First-principles data

Crystal & Case & Theory & Remark & Segregation energy from the same sort of site in bulk NiAl (negative if bound) at the most stable site [eV] \\
\hline
S substituting for Al at the Σ9 (221)[1-10] symmetric tilt grain boundary in CsCl-type NiAl & 1.35 solute atoms per nm² & r2SCAN & not checked against measurements; a lower structure may exist & -1.67 \\